We ran optB88-vdW on Si4GeC3 in #215 (+1.6% (001) biaxial strain) (remark: doubtful: the result may have an error that comes from the set-up or the analysis; without LO-TO splitting) and found that its highest-frequency Γ mode without LO–TO splitting is 653 cm⁻¹.

We ran rMS-RPBEl on Fe2As2O7 in #12 and found that its magnetic moment per atom is 0.73 μB per atom.